First-principles data

| Crystal | Symmetry | Case | Functional | Remark | Total magnetic moment per atom [Bohr magnetons per atom] |
|---|---|---|---|---|---|
| RbMnBi | P4/nmm | - | rev-vdW-DF2+SOC | - | 0.00 |
| Ta2MoPd9 | P4/mmm | +3.6% biaxial strain in the (001) plane | MVS | - | 0.35 |
| Sr3Ir2CrO9 | Cmcm | - | DFT-r2SCAN | - | 0.14 |
| CaCePd2As2 | Pmma | uniaxial [001] strain of -2.4%, laterally clamped | DFT-PBEsol | - | 0.03 |
| CrIr3 | P63/mmc | - | MVS | - | 0.28 |
| CsK2RhO2 | I4/mmm | +2% biaxial strain in the (001) plane | DFT-r2SCAN | - | 0.33 |
| LaCrCl2F4 | I4/mmm | spins alternating (110) planes | DFT-PBEsol | - | 0.00 |
| MnRuFeAl | F-43m | - | DFT (LDA) | not the ground state | 0.51 |